## RbAuO2 (space group Cmcm, #63), +2.4% biaxial strain in the (001) plane
revPBE results
energy relative to the unstrained structure: 4.058 meV/atom
mean in-plane normal stress in the tension-positive convention: 1.027 GPa

## BaFe2P2I2 (space group Immm, #71), spins alternating (001) planes
PBEsol results
mass density: 5.196 g cm⁻³
mean distance to the closest neighbouring atom: 2.386 Å

## Al2NP (space group P-4m2)
HSE06+D3(BJ) results
calculated energy band gap: 0.00 eV

## L10 GaMn (space group P4/mmm, #123)
PBEsol results
remark: not the ground state
net magnetization: 0.00 μB per atom